1. Sr24HfOsW6N32 (P1), (11-1) surface: DFT (r2SCAN) (remark: may be polar) surface formation energy 0.92 J/m²
2. Ir<sub>2</sub>RuTi<sub>2</sub>GeSi (I2<sub>1</sub>2<sub>1</sub>2<sub>1</sub>), (012)-oriented surface: DFT (r2SCAN) surface formation energy 2.14 J/m²
3. Ni<sub>4</sub>ScSi (P6<sub>3</sub>/mmc), (20-21)-oriented surface, nonmagnetic calculation: DFT (r2SCAN) surface formation energy 2.03 J/m²
4. In<sub>3</sub>SbS<sub>6</sub> (P2<sub>1</sub>/m), (101)-oriented surface: DFT (r2SCAN) surface formation energy 0.16 J/m²
5. Cu3Ge2Ta2O12 (Pn-3), (210) surface: r²SCAN+U (remark: may be polar) surface formation energy 1.60 J/m²
6. NbMnCo (Imma), (101) surface: DFT (r2SCAN) surface formation energy 2.63 J/m²
7. (100) Ca3Ag8BeV16O48 surface (P1): DFT (PBEsol) surface formation energy 0.50 J/m²
8. CoCu2Ga7 (P4/mnc), (103) surface, no spin: DFT (r2SCAN) (remark: perhaps lowered by a distortion) surface formation energy 0.83 J/m²
9. Bi<sub>7</sub>Na<sub>8</sub>SbO<sub>24</sub> (R3), (0001)-oriented surface: DFT (r2SCAN) surface formation energy 0.30 J/m²
10. Au<sub>2</sub>Y<sub>3</sub>TbAs<sub>4</sub> (P6<sub>3</sub>/mmc), (10-12)-oriented surface: DFT (r2SCAN) surface formation energy 1.18 J/m²
11. AlSc<sub>3</sub>O<sub>6</sub> (R3), (01-12)-oriented surface: DFT (r2SCAN) surface formation energy 1.42 J/m²
12. (10-1) LiGdAg3Ir3(SO4)8 surface (P-1): DFT (r2SCAN) surface formation energy 0.56 J/m²
13. CoSrGe<sub>3</sub> (I4mm), (100)-oriented surface, nonmagnetic calculation: DFT (r2SCAN) surface formation energy 0.92 J/m²
14. YCaSi<sub>2</sub> (Amm2), (001)-oriented surface: DFT (r2SCAN) surface formation energy 0.80 J/m²
15. OsZrB (P-62m), (10-11)-oriented surface: DFT (r2SCAN) surface formation energy 2.99 J/m²
16. Al<sub>2</sub>MnSi (P6<sub>3</sub>/mmc), (0001)-oriented surface: DFT (r2SCAN) surface formation energy 1.57 J/m²